PbCu₂Te₃ (Imm2, No. 44), with the lattice vectors of Cu₂SnTe₃ / HSE06 / calculated band gap: 0.00 eV
Sn₂VTiS₈ (P3̄m1, No. 164) / rVV10 / calculated band gap: 0.00 eV
Al₂CuRuCo (P4mm, No. 99), sheared by +1.8% between the [001] and [100] axes / LDA / calculated band gap: 0.00 eV
InAgMgSe₂S (P1, No. 1), P1 ordering, 56% unlike pairs / HSE12s / calculated band gap: 1.57 eV
TaNbPt14 (P-1) / HSE12s / calculated band gap: 0.00 eV
anticotunnite lithium oxide, under 12 GPa / PBEsol / calculated band gap: 6.85 eV [measured: Li2O (Fm-3m) at ambient pressure: band gap = 8.0 eV (single crystal)]
Ga₂In₄P₅As (P3m1, No. 156) / evGW0@r²SCAN / calculated band gap: 1.00 eV
AuNb (P4/mmm, No. 123) / HSE06 / calculated band gap: 0.00 eV
LiNbPt2 (P4/mmm), +2% biaxial strain in the (001) plane / LAK / calculated band gap: 0.00 eV
NiHfSr₂O₆ (P4/mmm, No. 123), -1.5% (110) biaxial strain / LDA / calculated band gap: 0.00 eV
rhombohedral Bi (R-3m), +1.5% shear strain between [1-100] and [11-20] / WC / calculated band gap: 0.00 eV [measured: unstrained Bi (R-3m): smallest direct gap = 0.01 eV (semimetal, gap at L point, approximate)]
GaAl₂WHf₂ (C2/m, No. 12), sheared by +6.75% between the [001] and [010] axes / HSE06 / calculated band gap: 0.00 eV
Ni₃Pt₂Co₂ (C2/m, No. 12), uniaxially strained by +0.8% along [010] / LDA / calculated band gap: 0.00 eV
Sn₂Cu₅In (Pmm2, No. 25) / HSE12s / calculated band gap: 0.00 eV
PbHgLa (P6₃mc, No. 186), with the lattice vectors of EuHgPb / HISS / calculated band gap: 0.00 eV
FeCu₂GeSe₄ (Pmn2₁, No. 31) / LDA (remark: not the ground state) / calculated band gap: 0.00 eV
Ta3Ti3WIr5 (Cmm2), at 5 GPa / HSE06 / calculated band gap: 0.00 eV
Ga₃Se₂S (P3m1, No. 156) / HSE06+D3(BJ) / calculated band gap: 1.81 eV
Al₂Zr₅C₃ (R3̄m, No. 166) / MS1 / calculated band gap: 0.00 eV
HgAg₂GeSeTe₃ (Ama2, No. 40) / PBEsol / calculated band gap: 0.00 eV
TiSe3 (Cmcm), +1.2% biaxial strain in the (010) plane / r²SCAN+D3(BJ) (remark: doubtful: the gap is so narrow that the bands may be crossed or inverted) / calculated band gap: 0.05 eV
Co₈AgNiPt₂ (P2/m, No. 10), uniaxially strained by +1% along [010] / HISS / calculated band gap: 0.00 eV
La₅As₄Sb (I4/mmm, No. 139), +1.5% (001) biaxial strain / SG4 / calculated band gap: 0.00 eV
BiZnSrF (P4/nmm, No. 129), +1.5% (001) biaxial strain / r²SCAN+SOC / calculated band gap: 0.00 eV